- (102) chalcopyrite CuBS2 surface, top layer S, then Cu2B2S2: r2SCAN E − E_VBM of occupied surface states 0.26 eV, unoccupied surface-state position below the conduction band edge 0.70 eV, direction-averaged surface stress (tensile positive) 0.3 N/m
- (10-14) calcite-type ferric borate surface (space group R-3c), top layer O, then FeBO: r2SCAN+U E − E_VBM of occupied surface states 0.52 eV, direction-averaged surface stress (tensile positive) 1.7 N/m
- (113) triclinic GeSi15 surface (space group P-1), top layer GeSi15, then GeSi15: r2SCAN E − E_VBM of occupied surface states 0.13 eV, unoccupied surface-state position below the conduction band edge 0.27 eV, direction-averaged surface stress (tensile positive) 1.6 N/m
- (201) cubic SiN2 surface (space group Pa-3), top layer N, then N and 2 Si: r2SCAN E − E_VBM of occupied surface states 0.90 eV, unoccupied surface-state position below the conduction band edge 3.22 eV, direction-averaged surface stress (tensile positive) 3.1 N/m
- diopside (calcium magnesium disilicate) (space group C2/c), (010) surface, top layer a half-occupied layer of O, then Ca: r2SCAN E − E_VBM of occupied surface states 0.63 eV, unoccupied surface-state position below the conduction band edge 0.41 eV, direction-averaged surface stress (tensile positive) 1.0 N/m
- (100) GdFeO3-type barium zirconium trisulfide surface, top layer 2 S, then Ba: r2SCAN+rVV10 E − E_VBM of occupied surface states 0.26 eV, direction-averaged surface stress (tensile positive) 0.5 N/m
- (010) orthorhombic SrCaCrF7 surface (space group Pnma), top layer F, then F and SrCaCrF3: r2SCAN+U E − E_VBM of occupied surface states 0.34 eV, direction-averaged surface stress (tensile positive) 0.7 N/m
- RbMnCl3 (space group Pm-3m), (100) surface, ending in half a plane of RbCl over MnCl2: r2SCAN+U E − E_VBM of occupied surface states 0.43 eV, unoccupied surface-state position below the conduction band edge 0.19 eV, direction-averaged surface stress (tensile positive) 0.3 N/m
- (100) monoclinic Ba6Te2Se3S surface (space group C2/m), top layer Ba2TeSe, then Ba2SeS: r2SCAN+rVV10 E − E_VBM of occupied surface states 0.16 eV, direction-averaged surface stress (tensile positive) 0.5 N/m
- Y6TeO12 (space group R-3), (0001) surface, ending in 3 O over 3 O and 3 Y: r2SCAN E − E_VBM of occupied surface states 0.25 eV, direction-averaged surface stress (tensile positive) 2.3 N/m
- NaSbF6 (space group Fm-3m), (111) surface, ending in half a plane of Na over 3 F: r2SCAN E − E_VBM of occupied surface states 0.22 eV, direction-averaged surface stress (tensile positive) -0.1 N/m
- Rb5GeP3 (space group Pnma), (101) surface, ending in RbP over 2 Rb: r2SCAN+rVV10 E − E_VBM of occupied surface states 0.24 eV, direction-averaged surface stress (tensile positive) 0.4 N/m
- (110) monoclinic BaYF5 surface (space group C2/c), top layer F, then Ba: r2SCAN E − E_VBM of occupied surface states 0.33 eV, direction-averaged surface stress (tensile positive) 0.8 N/m
- (001) orthorhombic Sr2BN2F surface (space group Pnma), top layer Sr, then N: r2SCAN E − E_VBM of occupied surface states 0.40 eV, unoccupied surface-state position below the conduction band edge 0.13 eV, direction-averaged surface stress (tensile positive) 0.2 N/m
- RbNiBr3 (space group P63/mmc), (11-20) surface, ending in Br over RbNiBr: r2SCAN+U+rVV10 E − E_VBM of occupied surface states 0.39 eV, direction-averaged surface stress (tensile positive) -0.1 N/m
- (101) orthorhombic dibarium diphosphate surface, top layer Ba, then BaO2 and PO3: r2SCAN E − E_VBM of occupied surface states 0.67 eV, direction-averaged surface stress (tensile positive) -0.7 N/m
- (110) orthorhombic calcium selenate surface (space group Cmce), top layer O, then O and CaSe: r2SCAN E − E_VBM of occupied surface states 0.26 eV, direction-averaged surface stress (tensile positive) 1.0 N/m
- effenbergerite (Han blue), (001) surface, top layer a half-occupied layer of Ba, then CuO4: r2SCAN E − E_VBM of occupied surface states 0.12 eV, unoccupied surface-state position below the conduction band edge 0.19 eV, direction-averaged surface stress (tensile positive) -0.6 N/m
- (001) orthorhombic MgZr2O5 surface (space group Cmcm), top layer a half-occupied layer of MgO, then O: r2SCAN E − E_VBM of occupied surface states 0.40 eV, unoccupied surface-state position below the conduction band edge 0.16 eV, direction-averaged surface stress (tensile positive) 0.2 N/m
- MgCdTe2 (space group P-4m2), (100) surface, ending in half a plane of CdTe over MgTe: r2SCAN+rVV10 E − E_VBM of occupied surface states 0.16 eV, direction-averaged surface stress (tensile positive) 0.2 N/m
- BiMnGeO5 (space group C2/c), (001) surface, ending in half a plane of Mn over O: r2SCAN+U E − E_VBM of occupied surface states 0.30 eV, unoccupied surface-state position below the conduction band edge 0.12 eV, direction-averaged surface stress (tensile positive) -0.3 N/m
- (110) sillenite Bi12TiO20 surface, top layer a half-occupied layer of Bi, then 3 O: r2SCAN E − E_VBM of occupied surface states 0.12 eV, direction-averaged surface stress (tensile positive) -0.1 N/m
- (001) monoclinic CsSi(P2O7)F surface (space group P21), top layer O, then Cs: r2SCAN E − E_VBM of occupied surface states 0.30 eV, direction-averaged surface stress (tensile positive) 0.3 N/m
- (11-20) hexagonal NaNd3GeS7 surface (space group P63), top layer a half-occupied layer of Na2Ge2S2, then 2 S: r2SCAN (remark: 4f levels left out) E − E_VBM of occupied surface states 0.35 eV, direction-averaged surface stress (tensile positive) 1.3 N/m
- (11-20) willemite-type zinc orthogermanate surface, top layer O, then 2 O: r2SCAN E − E_VBM of occupied surface states 0.75 eV, direction-averaged surface stress (tensile positive) -0.5 N/m
- C2H8Cl2CuN4 (space group C2/c), (001) surface, ending in NCl over Cu: r2SCAN+rVV10 E − E_VBM of occupied surface states 0.28 eV, unoccupied surface-state position below the conduction band edge 0.12 eV, direction-averaged surface stress (tensile positive) 0.1 N/m
- (001) monoclinic lanthanum monosilicate surface (space group C2/c), top layer La, then O: r2SCAN E − E_VBM of occupied surface states 0.13 eV, direction-averaged surface stress (tensile positive) 0.3 N/m
- (0001) rhombohedral SrTi(BO3)2 surface (space group R-3), top layer a half-occupied layer of Sr, then BO3: r2SCAN E − E_VBM of occupied surface states 0.20 eV, direction-averaged surface stress (tensile positive) -3.1 N/m
- CaCN2 (space group Pnma), (010) surface, ending in CaCN2 over CaCN2: r2SCAN E − E_VBM of occupied surface states 0.24 eV, unoccupied surface-state position below the conduction band edge 0.64 eV, direction-averaged surface stress (tensile positive) -0.1 N/m
- PbPtF6 (space group R-3m), (01-12) surface, ending in F over 2 F: r2SCAN E − E_VBM of occupied surface states 0.48 eV, unoccupied surface-state position below the conduction band edge 0.11 eV, direction-averaged surface stress (tensile positive) 0.7 N/m
- LaCuOTe (space group P4/nmm), (101) surface, ending in La over CuO: r2SCAN E − E_VBM of occupied surface states 0.21 eV, direction-averaged surface stress (tensile positive) 0.2 N/m
- (210) cubic AgZnF3 surface (space group Pm-3m), top layer AgF, then ZnF2 and, on the other side, top layer ZnF2, then AgF: r2SCAN E − E_VBM of occupied surface states 0.85 eV, azimuthally averaged mean surface stress (tensile > 0) 1.1 N/m